Within MACE-MPA-0 (machine-learned potential), As2Ga3Sb [I-4m2] is found to have an E_f of -0.3 eV/atom.
Fe4MnPd2Pt [Pmmm] (1:1 superlattice) was studied in SevenNet-0 (machine-learned potential), where its E_f equals -0.1 eV/atom.
Within MACE-MPA-0 (machine-learned potential), Al3As2Ga3P4 [Cm] (1:1 superlattice) is found to have an E_f of -0.5 eV/atom.
Ni7Si4 [P-6m2] was studied in PBE, where its E_f equals -0.5 eV/atom.
Within PBE, Cd3ZnS2Te2 [Pm] is found to have an E_f of -0.5 eV/atom.
Within SevenNet-0 (machine-learned potential), cadmium thiogallate (CdGa2S4) is found to have an E_f of -0.7 eV/atom.
CuGaSSe [I212121] (3:3 superlattice) was studied in BLYP (remark: doubtful: it includes the strain energy of another functional's geometry), where its E_f equals -0.5 eV/atom.
Cu2TlInSe2S2 [C2] (1 + 1 superlattice) was studied in PBE, where its E_f equals -0.4 eV/atom.
ordered Mo0.5W0.5Re3 [P-6m2] (1:1 superlattice) was studied in LDA (remark: doubtful: it includes the strain energy of another functional's geometry), where its E_f equals 0.1 eV/atom.
TiSeTe [P3m1] was studied in PBE (remark: doubtful: it includes the strain energy of another functional's geometry), where its E_f equals -0.9 eV/atom.
ordered CdS0.5Se0.5 [P-4m2] was studied in PBEsol, where its E_f equals -0.6 eV/atom.
Experiment gives ZrCl4 (P2/c) a formation enthalpy of -980.52 kJ/mol (polycrystal, 298.15 K, chlorination calorimetry). ZrCl4 [P2/c] was studied in r2SCAN+D3(BJ), where its E_f equals -2.1 eV/atom.